## Ge1 O4 Ti1 [No. 88]
HSE06+BSE results
binding energy of the lowest Q = 0 exciton: 0.460 eV
energy of the first bright exciton: 3.932 eV
refractive index at λ = 589 nm from the Bethe–Salpeter equation: 2.528

## Cs2LiInCl6 [P-3m1], +1.5% uniaxial strain along [1-100]
HSE06+BSE results
binding energy of the lowest Q = 0 exciton: 1.381 eV
energy of the first bright exciton: 4.139 eV
refractive index at λ = 589 nm from the Bethe–Salpeter equation: 1.808